Computed values

In$_{3}$Au$_{2}$Ba$_{2}$ [C2/m]
functional: r2SCAN meta-GGA
absorption of a small sphere in water (400 to 700 nm): 21 μm²/μm³
absorption of a small sphere in water (700 to 1350 nm): 4.9 μm²/μm³

Ru$_{2}$Y$_{3}$ [I4/mmm]
functional: r2SCAN+rVV10
interband ε2 (0.5 eV): 37
interband ε2 (0.75 eV): 29
interband ε2 (1 eV): 35
interband ε2 (1.25 eV): 27
interband ε2 (1.5 eV): 21
interband ε2 (2 eV): 16